AM05 run on Br3Ca2Cl4Cs4I in Amm2 (remark: doubtful) finished: directional harmonic mean hole mass ⟨1/m_h*⟩⁻¹ = 1.838 m_0
PBEsol run on strontium thiogallate in I422 finished: directional harmonic mean hole mass ⟨1/m_h*⟩⁻¹ = 0.827 m_0, Voigt–Reuss–Hill shear modulus = 24.18 GPa, Young's modulus E in the Hill approximation = 60.16 GPa, elastic stiffness coefficient c11 = 61.27 GPa, elastic stiffness coefficient c12 = 23.05 GPa, elastic stiffness coefficient c13 = 19.49 GPa
rVV10 run on In2S3 in Pbam, sheet, 1 layer finished: directional harmonic mean hole mass ⟨1/m_h*⟩⁻¹ = 0.677 m_0
LDA run on PtS6SnTi in Cm (remark: doubtful) finished: directional harmonic mean hole mass ⟨1/m_h*⟩⁻¹ = 0.786 m_0
PBEsol run on Ba3SrTa2O9 in P-3m1 (remark: doubtful: the result may have an error that comes from the set-up or the analysis) finished: directional harmonic mean hole mass ⟨1/m_h*⟩⁻¹ = 1.597 m_0
PBEsol run on Rb2KCu3AsP in R3m finished: directional harmonic mean hole mass ⟨1/m_h*⟩⁻¹ = 1.069 m_0, Voigt–Reuss–Hill shear modulus = 8.59 GPa, Young's modulus E in the Hill approximation = 23.17 GPa, maximum zone-centre phonon frequency ω_max of the modelled cell = 361.0 cm-1, mixing enthalpy with respect to R-3m Rb2KCu3As2 and R-3m Rb2KCu3P2 = 0.007 meV/atom, Poisson's ratio from the Hill-averaged bulk and shear moduli = 0.348
r2SCAN+D3(BJ)-ATM run on InO8V2Y in I-4m2 finished: directional harmonic mean hole mass ⟨1/m_h*⟩⁻¹ = 3.857 m_0
HSE06 run on Cd2Hf3MgN6 in P31m finished: directional harmonic mean hole mass ⟨1/m_h*⟩⁻¹ = 0.451 m_0, mixing enthalpy with respect to P3m1 MgHfN2 and P3m1 CdHfN2 = 0.027 meV/atom
optB88-vdW run on AlAs2Ga5P4 in Cm finished: directional harmonic mean hole mass ⟨1/m_h*⟩⁻¹ = 0.189 m_0
r2SCAN run on SiTe4Tl2Zn in I-42m finished: directional harmonic mean hole mass ⟨1/m_h*⟩⁻¹ = 0.574 m_0
HSE06+D3(BJ) run on GeS4Si3 in Cm finished: directional harmonic mean hole mass ⟨1/m_h*⟩⁻¹ = 0.292 m_0, mixing enthalpy with respect to Cmc21 SiS and Cmc21 GeS = 1.078 meV/atom
r2SCAN run on Hf3S12Sn4Zr in Pm finished: directional harmonic mean hole mass ⟨1/m_h*⟩⁻¹ = 0.670 m_0, mixing enthalpy with respect to Pnma SnZrS3 and Pnma SnHfS3 = 0.213 meV/atom